Simulation summary

regular Ge-Ge bond with an added N atom near the GeO2/Ge(001) interface, at a depth of 1.1 Å in the Ge from interface 1
functional: HISS
remark: one site in one model; a metastable level in HSE06; the defect moves or rebonds away from this site; includes a wider rearrangement of the stack; the same calculation in HSE06 missed its lab check
(+1/0) charge transition level above the Ge VBM: 0.47 eV

interstitial O near the interface of HfO2 on Ge(001), 1.1 Å into the Ge from interface 1, the upper (001) face of Ge against HfO2, bonded to 2 Ge at charge +2, bonded to 1 Ge + 1 Hf at charge -2
functional: HISS
remark: one site in one model; includes a wider rearrangement of the stack; not converged with the cell's size; the same calculation in HSE06 missed its lab check
(+2/0) charge transition level above the Ge VBM: 0.61 eV

a Si vacancy near the interface of pseudomorphic Ge on Si(001), 2.1 Å into the Si from interface 1, at a site bonded to 4 Si
functional: r2SCAN meta-GGA
remark: one site in one model; one charge is only metastable; the defect moves or rebonds away from this site; a nearby site is lower; a lower state of another sort isn't counted; the same calculation in HSE06 missed its lab check
(0/-1) charge transition level above the Ge VBM: -0.92 eV

H interstitial near the Ge(001) interface with SiO2, 7.2 Å into Ge from interface 2, 2 Ge bonds at q = +1, 1 Ge bonds at q = -1
functional: TASK
remark: one site in one model; a metastable level in HSE06; the same calculation in HSE06 missed its lab check
(+1/0) charge transition level above the Ge VBM: 0.35 eV
(0/-1) charge transition level above the Ge VBM: 0.34 eV